{"compound": "HfTi3Mo2Pt2", "space_group": "I4mm, no. 107", "system": "+2.4% biaxial strain in the (110) plane", "method": "GGA-PBEsol", "lowest optical-branch frequency at the BZ center (negative for an imaginary mode) [cm⁻¹]": 63.94}